[PBEsol] ordered K₁.₅Rb₀.₅Al₂As₂O (P1): formation energy = -1.15 eV per atom
[HSE06] Co₇Ni₅ (Pmm2), neutral Ni monovacancy (VNi) (next to 5 Co and 7 Ni), 36-atom cell (remark: doubtful: the cells may be in different spin or electronic states, so their differences needn't come from the stated change): density of states within about 0.4 eV of the Fermi energy = 0.293 states/eV per atom, degree of spin polarisation around EF = -24.15 %, net spin magnetic moment per cell = 52.78 Bohr magnetons, largest on-site spin moment = 2.124 Bohr magnetons
[MS-PBEl] ScBiSe (P4/nmm), neutral Bi antisite on the Se site (BiSe), 24-atom cell: density of states within about 0.4 eV of the Fermi energy = 0.459 states/eV per atom
[r²SCAN] (100) NaH₃ZnO₃ surface (P4₂bc), 10.7 Å film: surface energy per unit area = 0.55 J/m²
[r²SCAN] MgSbTe₂Br (C2/m): volume per atom = 32.2 Å3/atom
[HSE06] ordered Sn₀.₆Ge₀.₄ (Cm), Sb substitutional on Sn (SbSn) (site 6 of 6), 1 in 18 (remark: doubtful: it includes the strain energy of another functional's geometry): ΔE_sub = -0.02 eV
[r²SCAN] Co₅Pt₆Cu, (010)-oriented film, about 11 Å thick ({110} on the underlying tetragonal axes), with Ir for the outermost Co (remark: doubtful): electron work function = 5.65 eV
[r²SCAN] AgHg2InSe2S2 (Fmm2): ρ = 6.495 g/cm3, nearest-neighbor distance averaged over all atoms = 2.551 Å, cell parameter a = 8.525 Å, b = 8.537 Å, lattice parameter c = 11.89 Å, mean bond length at the S site for 4-fold coordination = 2.553 Å
[r2SCAN+D3(BJ)] LiH3NI (P21), neutral H vacancy (site 2 of 3), 48-atom cell: net spin magnetic moment per cell = 1 Bohr magnetons
[r2SCAN-L] Zr₃Zn₄Se (I4/mcm): density of states within about 0.4 eV of the Fermi energy = 0.502 states/eV per atom
[PBEsol] Hf₅NbC₃ (P31m): volume per atom = 15.6 Å3/atom
[SevenNet-l3i5 (machine-learned potential)] AcLaTl₂Te₄ (P2/m): Hill-averaged shear modulus GH = 10.09 GPa, Hill Young's modulus EH = 26.81 GPa, maximum zone-centre vibrational frequency of the computational cell = 110.7 cm^-1, Poisson's ratio (Hill) = 0.329, longitudinal wave speed cL in a polycrystal = 2.441 km s⁻¹, vt (polycrystal) = 1.232 km s⁻¹
[PBEsol] AlSiO₃, (101̄0)-oriented film, about 8 Å thick (on the ordered crystal's own axes), with S for the outermost O: computed band gap = 2.90 eV
[r²SCAN] LaZrGe (I4/mmm), Ga substituting for Ge, 1 in 10: cell parameter a = 4.292 Å, lattice parameter c = 16.63 Å, doped-site bond distance d_avg, averaged over the 9 nearest neighbours = 3.098 Å, ΔV_atom/V_atom = 0.194 %
[r²SCAN] TaPt (P4/nmm): cell parameter a = 3.346 Å, lattice parameter c = 5.969 Å
[r²SCAN] Cu3Au-type PtCu₃, As substitutional on Pt (AsPt), 1 in 8: cell parameter a = 3.686 Å, doped-site bond distance d_avg, averaged over the 12 nearest neighbours = 2.616 Å, ΔV_atom/V_atom = 0.251 %
[PBEsol] LiN3 (R-3m): computed min. direct gap = 4.128 eV
[PBEsol] NbRu₅Si₄ (P4/mmm) (remark: doubtful): density of states within about 0.2 eV of the Fermi energy = 0.362 states/eV per atom
[r²SCAN] PdAuAg₄ (C2/m): minimum atomic pair distance r_min = 2.826 Å
[HISS] ordered Mg₀.₂Cd₀.₂Zn₀.₆Te, (010)-oriented film, about 9 Å thick (on the ordered crystal's own axes): computed band gap = 3.10 eV
[vdW-DF3-opt1] (111) Se surface (Pm3̄m), 12.9 Å film (remark: doubtful): density of states within about 0.2 eV of the Fermi energy = 0.442 states/eV per atom
[PBEsol] Mo₅B₂As (I4/mcm): volume per atom = 12.6 Å3/atom
[TPSS] Ag₁₂Sn₂BiSb (I4/mmm) (remark: doubtful: it includes the strain energy of another functional's geometry): enthalpy of mixing ΔH_mix from the P4/mmm end members Ag₆SnSb and Ag₆SnBi = 0.933 meV per atom
[HSE06] spinel MgV2O4 (Fd-3m), Ca substituting for V, 12.5% Ca (remark: not the ground state): net spin magnetic moment per cell = 13 Bohr magnetons, largest on-site spin moment = 1.857 Bohr magnetons
[HISS] Ba₃Au₄Cu₂ (C2/m): computed band gap = 0.00 eV
[vdW-DF-C09] La₃Te₂S (P3̄m1), neutral La self-interstitial (Laᵢ), 24-atom cell, from the pure elements (remark: doubtful: it includes the strain energy of another functional's geometry): defect formation enthalpy ΔHf = 3.61 eV
[HSE06] (101̄0) PtAu surface (P6₃/mmc), 14.5 Å film: density of states within about 0.4 eV of the Fermi energy = 0.495 states/eV per atom
[r²SCAN] (111) Sr₂Rh surface (Fm3̄m), 8.3 Å film: surface energy per unit area = 0.47 J/m²
[HSE06] Ta₃Al, (010)-oriented film, about 10 Å thick (on the ordered crystal's own axes), with Si for the outermost Al: computed band gap = 0.00 eV
[r2SCAN+SOC] TaMoN (P4/nmm), V substituting for Ta, 1 in 8 (remark: doubtful: it includes the strain energy of another functional's geometry): ΔE_sub = 0.42 eV
[r2SCAN+SOC] YPt₂Ge (Pnma), In substitutional on Ge (InGe), 1 in 8 (remark: doubtful: it includes the strain energy of another functional's geometry): ΔE_sub = 0.63 eV
[r²SCAN] Sc4PtCu2Ga (R-3m): cell parameter a = 4.630 Å, lattice parameter c = 22.73 Å, ρ = 6.752 g/cm3, nearest-neighbor distance averaged over all atoms = 2.803 Å, minimum atomic pair distance r_min = 2.785 Å